Calculated properties

ordered Sn0.3125Ge0.4375Si0.25 (P3m1), sheared by +1.5% between the [1-100] and [11-20] axes | PBEsol | calculated E_gap 0.00 eV
Bi2GeS2Te2, isolated sheet, uniaxial strain of +3.2% in the sheet plane, transverse to the shortest primitive vector, no Poisson relaxation | WC | calculated E_gap 0.69 eV
O6Sc2SrTi (R32), lattice fixed to that of BaSc2TiO6 | HSE06 | calculated E_gap 3.50 eV
ordered Hf0.5Zr0.5O2 (P-4m2) | PBE | calculated E_gap 4.28 eV
MnW4 (R-3m), at a pressure of 4.5 GPa | r²SCAN | calculated E_gap 0.00 eV
CuMg2 (Fddd), -2% uniaxial strain parallel to [010] | LDA | calculated E_gap 0.00 eV [expt.: unstrained CuMg2 (Fddd): band gap = 0 eV (metallic, no gap)]
C4ScTi3 (Cmmm), biaxially strained by -3% in the (010) plane | PBE | calculated E_gap 0.00 eV
ordered Mg0.5Zn0.5O (P3m1), biaxially strained by -2.25% in the (0001) plane | TPSS | calculated E_gap 1.93 eV [expt.: Mg0.5Zn0.5O (alloy): band gap = 4.5 eV (film, metastable solid solution)]